DFT results

VPtSe4, 2D sheet by r²SCAN => a 3.604 Å, unit cell dimension b 5.928 Å, separation of the outermost nuclei along the surface normal 3.300 Å
6H-BaFeO3, La-for-Ba substitution (site 2 of 2), 1 out of 6 by r²SCAN => a 5.589 Å, c-axis length 13.64 Å, ⟨d⟩ from the doped site to its 12 NNs 2.773 Å, relative variation of the volume per atom -1.477 %
Ag3AsS4 (Pmn21), vanadium-for-Ag substitution (site 2 of 2), 1 out of 12 by r²SCAN => a 7.762 Å, unit cell dimension b 6.986 Å, c-axis length 6.692 Å, ⟨d⟩ from the doped site to its 4 NNs 2.187 Å, relative variation of the volume per atom 0.117 %
Ti3Mo2, thin film exposing the (0001) face, ~9 Å slab cut parallel to the {111} planes of the cubic parent structure by GGA-PBEsol => a 4.455 Å, avg. NN distance r_NN 2.592 Å, separation of the outermost nuclei along the surface normal 7.718 Å
SrPd4Al8 (C2/m), Au substituting for Pd, 1 in 8 by r²SCAN => a 10.45 Å, unit cell dimension b 8.929 Å, c-axis length 5.426 Å, ⟨d⟩ from the doped site to its 10 NNs 2.736 Å, relative variation of the volume per atom 0.774 %
Tl5Te2Br (I4/mcm), Cl-for-Br substitution, 1 out of 4 by r²SCAN => a 9.122 Å, c-axis length 13.09 Å, ⟨d⟩ from the doped site to its 10 NNs 3.598 Å, relative variation of the volume per atom -0.632 %
Fe3Ni (Immm) by GGA-PBEsol => a 2.876 Å, unit cell dimension b 3.933 Å, c-axis length 7.848 Å, density ρ 8.464 g/cm³, avg. NN distance r_NN 2.419 Å, separation of the closest pair of atoms 2.414 Å
Ga2Al4P3As3 (Cm), N-for-P substitution (site 3 of 3), 1 out of 6 by r²SCAN => a 20.09 Å, unit cell dimension b 3.876 Å, c-axis length 6.706 Å, ⟨d⟩ from the doped site to its 4 NNs 2.040 Å, relative variation of the volume per atom -5.140 %